First-principles data

Within r2SCAN+rVV10, SiMe3(NEt2) adsorbed on amorphous SiO2 with 4.1 Si-CH3 per nm² (coverage 0.69 per nm², intact) (remark: not checked against measurements; one small patch, and a learned potential made the glass) is found to have an adsorption energy (negative if bound) of -0.61 eV.

Within RPBE-D3//r2SCAN+rVV10, AlMe3 adsorbed on Si(100)-(2×1), with one NH2 and one H on each dimer, and every NH2 on the same side of the row (coverage 0.85 per nm², intact) (remark: not checked against measurements; counts from the monomer, though the vapour can be largely dimers) is found to have an adsorption energy (negative if bound) of -1.19 eV.

N2H4 adsorbed on the amorphous Al2O3 surface carrying 7.2 OH per square nanometre (coverage 0.90 per nm², intact) was studied in ωB97M-V//r2SCAN+rVV10 (remark: not checked against measurements; one small patch, and a learned potential made the glass; the surface is metastable, as it has a lower form), where its adsorption energy (negative if bound) equals -1.49 eV.